{"formula": "Ti6SnSb", "sg": "Amm2", "case": "121Sb Mössbauer spectrum", "xc": "r²SCAN", "isomer shift against InSb (Sb) [mm/s]": 2.74, "quadrupole coupling (Sb) [mm/s]": -1.61, "field gradient Vzz (Sb) [×10²¹ V/m²]": 3.67, "field gradient's asymmetry (Sb)": 0.55}